Calculated properties

* Zr2PdZn (space group P4/mmm): DFT (r2SCAN) energy width ΔE of the hyperbolic window 0.00 eV, mean imaginary part of the interband dielectric function from 800 to 2500 nm 44
* tetragonal BiZnAg₂ (space group No. 123): DFT (r2SCAN) energy width ΔE of the hyperbolic window 0.00 eV, mean imaginary part of the interband dielectric function from 800 to 2500 nm 50
* MgRh8 (space group I4/mmm): DFT (r2SCAN) energy width ΔE of the hyperbolic window 0.00 eV, mean imaginary part of the interband dielectric function from 800 to 2500 nm 97
* hexagonal GaCo₄La (space group No. 187): DFT (r2SCAN) energy width ΔE of the hyperbolic window 0.00 eV, mean imaginary part of the interband dielectric function from 800 to 2500 nm 47
* Fe2Ni (space group Immm): DFT (r2SCAN) energy width ΔE of the hyperbolic window 0.00 eV, mean imaginary part of the interband dielectric function from 800 to 2500 nm 22
* orthorhombic Mn₂AsP (space group No. 51): DFT (r2SCAN) energy width ΔE of the hyperbolic window 0.00 eV, mean imaginary part of the interband dielectric function from 800 to 2500 nm 35
* IrAgZn4 (space group C2/m): DFT (r2SCAN) energy width ΔE of the hyperbolic window 0.00 eV, mean imaginary part of the interband dielectric function from 800 to 2500 nm 32
* tetragonal Cu₃RhCa₂Ge₄ (space group No. 115): DFT (r2SCAN) energy width ΔE of the hyperbolic window 0.00 eV, mean imaginary part of the interband dielectric function from 800 to 2500 nm 36